DFT results

Sb6O13 in #8
functional: DFT (r2SCAN)
volume: 14.8 Å³ per atom

BaRuSi in #129
functional: DFT-PBE
volume: 29.3 Å³ per atom

lanthanum nickel manganese oxide in #12
functional: r2SCAN+U
volume: 11.6 Å³ per atom

Sr3BiO3Br3 in #157
functional: HSEsol
volume: 28.9 Å³ per atom